DFT results

compound & space group & functional & remark & formation energy [eV/atom] & expt. \\
\hline
Sc$_{2}$AgCuCl$_{8}$ & P-4 & GGA-PBE & doubtful: it includes the strain energy of another functional's geometry & -1.5 & - \\
PbSi$_{5}$ & P3m1 & GGA-PBEsol & - & 0.2 & - \\
CsTlBrF$_{2}$ & Imm2 & PBEsol+D3(BJ) & doubtful: it includes the strain energy of another functional's geometry & -2.0 & - \\
Al$_{4}$P$_{2}$AsSb & Pm & r²SCAN & - & -0.5 & - \\
Ga$_{3}$Ti$_{2}$AlO$_{9}$ & P-3m1 & MACE-MPA-0 (machine-learned potential) & - & -2.1 & - \\
SiPbN$_{2}$F$_{2}$ & Cmmm & r2SCAN+D3(BJ) & doubtful: it includes the strain energy of another functional's geometry & -0.9 & - \\
MnFe2Co & P3m1 & GGA-PBEsol & - & 0.0 & - \\
ScNbO$_{4}$ & P-4m2 & DFT-LDA & - & -3.3 & - \\
IrPtNi$_{2}$Si$_{4}$ & Pm & GGA-PBE & - & -0.6 & - \\
BaCaHg$_{2}$O$_{4}$ & P4/mmm & GGA-PBEsol & doubtful: it includes the strain energy of another functional's geometry & -1.6 & - \\
GaAl$_{7}$ & P4/mmm & GGA-PBE & - & 0.0 & - \\
FeNiAl$_{5}$ & Amm2 & GGA-PBE & - & -0.4 & - \\
SrCaZr$_{2}$O$_{6}$ & Cmmm & r2SCAN+D3(BJ)-ATM & - & -3.6 & - \\
CoAg & Pm-3m & r²SCAN & doubtful: it includes the strain energy of another functional's geometry & 0.6 & - \\
Ge3N4 & P31c & PBE+D3 & doubtful: it includes the strain energy of another functional's geometry & -0.1 & Ge3N4 (phase not stated): formation enthalpy = -65.3 kJ/mol (298 K) \\
Li$_{2}$PCl$_{5}$ & I4/m & DFT-LDA & - & -1.2 & - \\
WSnS$_{3}$Se & P3m1 & r²SCAN & doubtful: it includes the strain energy of another functional's geometry & -0.4 & - \\
Pd$_{5}$In$_{3}$ & Pbam & WC & doubtful: it includes the strain energy of another functional's geometry & -0.5 & - \\
ScYN$_{2}$ & C2/m & PET-OMAD-S (machine-learned potential) & - & -1.9 & - \\
CsAsI$_{4}$ & Cmmm & PET-MAD-S 1.6 (machine-learned potential) & - & -0.8 & - \\
CdHgZnS$_{3}$ & P3m1 & GGA-PBEsol & - & -0.5 & - \\
Na$_{4}$BN$_{2}$Cl & P4/mmm & GGA-PBEsol & - & -0.7 & - \\
YIrC2 & Amm2 & GGA-PBE & - & -0.3 & - \\
VRuSi & P31m & DFT-LDA & doubtful: it includes the strain energy of another functional's geometry & -0.5 & - \\
ZrTiSe4 & Cmmm & WC & - & -1.1 & - \\
Cu$_{2}$GeO$_{2}$ & C2/c & GGA-PBEsol & - & -0.7 & - \\
La$_{2}$Cu$_{2}$Ag & P4/mbm & MACE-MPA-0 (machine-learned potential) & - & -0.2 & - \\
Li2FCl & P4/mmm & GGA-PBEsol & - & -2.3 & - \\
W2HfS4Se2 & Cm & PBE+D3(BJ) & - & -0.9 & - \\
FePt$_{2}$Ni & P4/mmm & SevenNet-l3i5 (machine-learned potential) & - & 0.0 & - \\
V$_{2}$TlO$_{5}$ & Pmn2$_{1}$ & PBE+U & - & -2.2 & - \\
Ti$_{6}$GaAlC$_{2}$ & P4/mmm & GGA-PBEsol & - & -0.7 & - \\